First-principles data

compound; symmetry; case; functional; remark; result
Al7BN8; Cm, No. 8; titanium at the boron position, ordered alloy; DD-RSH-CAM; this method missed its lab check on levels; PL FWHM (300 K, hole capture, initial charge 0) 0.71 eV
a-InGaZnO (In:Ga:Zn = 1:3:6); -; O atom (bonded to 1 In and 2 Zn at 1.97 to 2.11 Å), pristine, quenched model 3; r2SCAN with semicore states; "such values missed their lab check; a learned potential made the glass"; C_Q (e²qQ/h) of ¹⁷O 4.56 MHz
the gas-phase reaction Hf(NMe2)3(acac) → Hf(NMe2)2(acac) + NMe2; -; acac: acetylacetonato; a collision-limit estimate on PBE0-D3(BJ); not checked against measurements; "maximum possible log10 k∞ at 200 °C, k∞ in s⁻¹ -11.4; maximum possible log10 k∞ at 300 °C, k∞ in s⁻¹ -5.9; maximum possible log10 k∞ at 400 °C, k∞ in s⁻¹ -2.0"
Mo(321) with adsorbed CCHCHCHCC; -; -; optB88-vdW//rev-vdW-DF2; the same calculation in rev-vdW-DF2 missed its lab check; ΔEf [CH4(g)/H2(g) reference] 4.61 eV
a-Y2O3 on a-SiO2; -; "O atom (bonded to 2 Si at 1.62 to 1.64 Å with an angle of 130°; 5.7 Å into the amorphous SiO2 from the interface) in a stack"; HSE06 ΔSCF; "atoms' shifts narrowly missed their lab check; one small model of the interface; includes this model's interface dipole"; O 1s CLS vs. mean BE inside a-Y2O3 3.40 eV
gas-phase reaction Sb(iPr)3 → Sb(iPr)2 + iPr; -; -; CCSD(T)//PBE0-D3(BJ); -; bond dissociation enthalpy at 298 K 224.6 kJ/mol
4H-SiC; P63mc, No. 186; selenium at the carbon position, at the h site of C, total magnetic moment 1 μ_B for q = +1 and 0 μ_B for q = 0; HISS; such values missed their lab check; "ΔE_rel at q = +1, initial geometry q = 0 0.66 eV; Huang–Rhys factor S for relaxation in charge state +1 from the geometry of charge state 0 11; ħΩ (charge +1, +1/0 configuration coordinate) 56 meV; ΔE_rel at q = 0, initial geometry q = +1 0.44 eV; Huang–Rhys factor S for relaxation in charge state 0 from the geometry of charge state +1 6.9; ħΩ (charge 0, +1/0 configuration coordinate) 57 meV"
Cu substituting for Rh at the Σ5 (310)[001] symmetric tilt grain boundary in CsCl-type RhAl; -; one solute atom per 0.84 nm²; DFT (PBEsol); not checked against measurements; ΔW_sep per solute atom (Rice-Wang), solute at the most stable site of either fracture surface, negative for embrittlement -0.24 eV
amorphous InGaZnO4; -; Zn atom (bonded to 5 O at 1.94 to 2.33 Å), defect-free, quenched sample 5; r2SCAN with semicore states; "such values missed their lab check; a learned potential made the glass"; electric quadrupole interaction constant C_Q(⁶⁷Zn) -32.5 MHz
hydrogenated amorphous silicon carbonitride (SiCN:H) with 39% H (modelled as Si36N22C28H54); -; one H2 molecule, at one cell's bottleneck, centred 2.03 Å from the nearest atom of the undisturbed glass, closest contact H to H 2.22 Å; r2SCAN+rVV10; "not checked against measurements; the glass is a bond-switching model"; "permeation energy barrier ΔE_perm (top of the easiest pathway through the glass, with the free gas as zero) 0.04 eV; diffusion barrier (highest point on the lowest-barrier path through the glass, relative to the lowest-energy site) 0.15 eV; ZPE correction to the permeation barrier 0.07 eV"
β-phase Si3N4(0001) with surface group densities of 6.0 nm⁻² (NH2) and 6.0 nm⁻² (NH); -; reaction N-H* + Si(nPr)Cl3 → N-Si(nPr)Cl2* + HCl (first ligand exchange), 1.50 nm² simulation cell; ωB97M-V//r2SCAN+rVV10; "r2SCAN+rVV10 missed its lab check on barriers; other bonds change too"; "Ea,rev (from adsorbed products) 1.13 eV; energetic span of the reaction path, desorption included (largest rise from any state to a later one) 0.92 eV"
bare Ge(100), with buckled dimers (p(2×2)); -; "surface Ge atom (bonded to 3 Ge, and to Cl of the adsorbate; 0.5 Å below the adsorbate-free surface's top heavy atom) beside reacted BCl3 (split into BCl2 (on Ge) and Cl (on Ge)), coverage 0.78 per nm²"; r2SCAN on r2SCAN+rVV10 geometries; other products may be lower; "Bader effective charge of germanium in the ground state 0.43 e; Bader charge of Ge with the core hole (hole charge included) 0.18 e"
amorphous Al2O3 surface with 7.2 F atoms per nm²; -; "reaction [C6H7N]* + MoO2Cl2 → [C6H7N]·MoO2Cl2 at a full inhibitor layer of aniline (bound by aniline → aniline*; 0.9 per nm²), surface cell area 1.11 nm², p = 10 Pa"; transition-state theory on rev-vdW-DF2//r2SCAN+rVV10; "not checked against measurements; one patch of a glass that a learned potential made; the slab has a lower form; with estimated vibrations"; "Arrhenius activation energy for reaction from the adsorbed state (400 °C) 1.40 eV; log k (base 10, k in s⁻¹) for the surface reaction from the adsorbed state at 400 °C 2.7; log10 of the reverse rate constant in s⁻¹ at 400 °C 12.7; Ea,des of the gaseous product at 400 °C (Arrhenius) 0.74 eV; base-10 logarithm of the product desorption rate constant in s⁻¹ at 400 °C 12.8; decadic logarithm of the reaction probability per incident molecule at 400 °C -9.6"
Y–Ru pair (neutral atoms, isolated); -; head-on impact, CM-frame energies, lowest electronic state obtained; scalar-relativistic ωB97M-V; not checked against measurements; "classical turning point at 1000 eV 0.665 angstrom; classical turning point at 3000 eV 0.4725 angstrom"
wurtzite Al0.75Sc0.25N with O on 6.25% of the anion sites and compensating vacancies on 2.08% of the cation sites; -; (0001) film at +3% biaxial strain, one quasi-random Al35Sc12N45O3 cell; DFT (r2SCAN); not checked against measurements; piezoelectrically stiffened longitudinal sound velocity along the c axis 8.77 km s⁻¹
interstitial B at the Σ7 (321)[-111] symmetric tilt grain boundary in bcc W; -; boundary decorated with one B atom per 0.38 nm², elongated along its normal at 0 K with the cross-section held fixed, bicrystal cell of 60 sites, smallest width 5.5 Å, interboundary distance 13 Å; DFT (PBEsol); "not checked against measurements; usually a few % past an instability"; maximum normal stress in a first-principles tensile test 39.1 GPa
rhombohedral MoS2; -; cobalt at an interstitial site; hybrid DFT (HSE06); "a lower state may be missing; this method missed its lab check"; lowest stable defect charge state 0.00 e
gas-phase dissociation InMeF(dmp) → InMeF + dmp; -; dmp: 3-dimethylaminopropyl; r2SCAN-D4//ωB97X-D3(BJ); not checked against measurements; bond dissociation energy at 0 K 3.03 eV
β-Ga2O3; C2/m, No. 12; nitrogen at an interstitial site, charge 0, spin 1/2, about C1 symmetry, nucleus: Ga with 6 O at 1.90 to 2.07 Å, 2.72 Å from the atom with the most spin; hybrid DFT (HSE06); -; "⁶⁹Ga nuclear quadrupole coupling eQV_zz/h -13.2 MHz; asymmetry parameter η 0.18; Voronoi atomic spin population ρ 0.012 electrons; s contribution to the site's PAW-sphere spin magnetisation 0.007 electrons; spin-up minus spin-down p occupation in the atom's PAW sphere 0.008 electrons; d-projected spin magnetization within the atom's PAW sphere 0.004 electrons"
orthorhombic Hf0.5Zr0.5O2(100) on amorphous SiO2; -; "Si atom (bonded to 4 O at 1.58 to 1.62 Å; 5.9 Å into the amorphous SiO2 from the interface) in a stack"; r2SCAN ΔSCF on HSE06 geometries; "atoms' shifts narrowly missed their lab check; one small model of the interface; the alloy is an ordered stand-in; the frozen core made Si's shifts 12% too large in test molecules"; Si 2p CLS vs. mean BE inside a-SiO2 -0.17 eV
oxygen vacancy in a stack of a-Al2O3 between two TiN(001) electrodes; -; within the amorphous Al2O3 layer, d = 7.1 Å from the electrode's outermost plane, interface 1, 3 Al neighbours, 8.6×10¹³ cm^-2; hybrid DFT (HSE06); "one site in one model; includes a wider rearrangement of the stack; not checked against measurements"; "ΔEf at the gate-electrode Fermi level, O2 molecules as reference 4.81 eV; scavenging energy to move this site's O into the electrode (negative if favourable), on an inner site of the electrode's N, which is pushed towards the interface or into it 5.67 eV; O scavenging energy, site to pre-existing electrode N vacancy (negative if favorable) 0.79 eV; ΔE_seg of O from this site to the nearer interface (negative = favourable) -0.23 eV"
Ge:P (Fd-3m, 3.12 at.% substitutional, N_P = 1.4×10²¹ cm⁻³); -; regularly spaced neutral dopants, constrained to the pristine r2SCAN cell, no SO coupling, CBM assigned to the L point; TASK on r2SCAN geometries; "the same calculation in HSE06 missed its lab check; the Fermi level is uncertain; the sampled k-points may miss some valleys"; "εF − εv 1.287 eV; increase in the optical gap ΔEg,opt 0.631 eV"
ionizing collision of an electron with a free CFClBr molecule producing CFBr + Cl⁺ + 2e; -; -; PBE0-D3(BJ)//ωB97X-D3(BJ); not checked against measurements; thermodynamic threshold (T = 0 K) 15.82 eV
conversion of adsorbed CNC(CH3)NC and adsorbed oxygen into adsorbed CNC(CH2)NC and adsorbed OH on Rh(111); -; -; r2SCAN+rVV10//rev-vdW-DF2; "not checked against measurements; the slab's lower magnetic state isn't used"; reaction energy for separately adsorbed reactants and products 1.05 eV